DFT results

## Zr2TiNi4Sb4 (space group I-42m, tetragonal)
r²SCAN results
k²_max (thickness-shear mode): 0.1 %
maximum e_31,f of a clamped film: 0.16 C/m2
max. energy harvesting FoM: 0.12 GPa

## Ga2SiTe (space group I-42d, tetragonal)
r²SCAN+rVV10 and r²SCAN results
remark: signs depend on the cell's orientation
piezoelectric strain coefficient d14: 6.5 pC/N
piezoelectric strain coefficient d36: 7.5 pC/N

## NiPt(BO3)2 (space group R-3, rhombohedral)
r²SCAN+U results
√⟨u²⟩ per Cartesian component for Ni at 0 K: 0.038 angstrom
√⟨u²⟩ per Cartesian component for Pt at 0 K: 0.024 angstrom
√⟨u²⟩ per Cartesian component for B at 0 K: 0.049 angstrom
√⟨u²⟩ per Cartesian component for O at 0 K: 0.050 angstrom

## ZnNiP4O12 (space group C2/c, monoclinic)
r²SCAN+U results
vibrational Helmholtz free energy at 50 K: 97 meV/atom
vibrational Helmholtz free energy at 100 K: 96 meV/atom
vibrational Helmholtz free energy at 200 K: 89 meV/atom
vibrational Helmholtz free energy at 298 K: 75 meV/atom
vibrational Helmholtz free energy at 600 K: 4 meV/atom
vibrational Helmholtz free energy at 1000 K: -140 meV/atom

## BaPdTe (space group I4_1md, tetragonal)
r²SCAN+rVV10 and r²SCAN results
electron polaron coupling constant α: 0.426
polaron binding energy for electrons: 6.0 meV
polaronic electron mass: 0.17 m₀
mean longitudinal optical phonon energy: 14 meV

## CrV2MoO6 (space group R3, rhombohedral), calculated at 600 K
r²SCAN+U results
median free path of the heat carriers: 27 nm
thermal-conductivity-weighted median phonon group velocity: 3.9 km s⁻¹
κ-weighted median phonon relaxation time: 5.8 ps

## La3Cu2CoO9 (space group P-3m1)
r²SCAN+U results
remark: has imaginary modes; may be too low, without LO-TO splitting
phonon cutoff frequency: 643 1/cm

## LiCeO2 (space group P2_1/c, monoclinic)
r²SCAN+U results
remark: without LO-TO splitting
top zone-centre optical mode: 570 1/cm

## WO(P2O7) (space group C2/m, monoclinic), free carriers (electrons)
r²SCAN+SOC results
(S²σ/τ)_max at T = 300 K: 24 ×10¹⁰ W/(m K² s)
(S²σ/τ)_max at T = 600 K: 42 ×10¹⁰ W/(m K² s)
(S²σ/τ)_max at T = 900 K: 52 ×10¹⁰ W/(m K² s)

## Cu6GaO8 (space group Fm-3m)
r²SCAN results
NN Cu–O separation: 1.89 angstrom
NN Ga–O separation: 2.16 angstrom

## Ba2ZnO3 (space group C2/c, monoclinic), holes
r²SCAN+SOC results
thermopower S with 1e+18 carriers/cm³ at 300 K: 721 μV/K
thermopower S with 1e+19 carriers/cm³ at 300 K: 523 μV/K
thermopower S with 1e+20 carriers/cm³ at 300 K: 325 μV/K
thermopower S with 1e+21 carriers/cm³ at 300 K: 130 μV/K

## Ag2InGaS4 (space group I-4, tetragonal)
r²SCAN results
longitudinal e_max: 0.35 C/m2
maximum d_33 over all directions: 7.7 pC/N
largest piezoelectric shear constant d: 16.0 pC/N
absolute value of the hydrostatic piezoelectric charge coefficient: 0.0 pC/N
highest longitudinal piezoelectric coefficient g: 87.6 mV m/N
highest thickness coupling coefficient k_t²: 1.5 %